According to DLPNO-CCSD(T)/CBS//B3LYP-D4 plus ωB97M-V/SMD solvation, the aqueous SiCl₃-Cl + H2O reaction (Si-Cl cleavage) (3 further explicit waters, in pure water, an alternative to the lowest path found, associative path) (remark: this method missed its lab check) has an overall free-energy barrier ΔG‡ (25 °C, largest climb from the reactants or any earlier minimum) of 55.3 kJ mol⁻¹.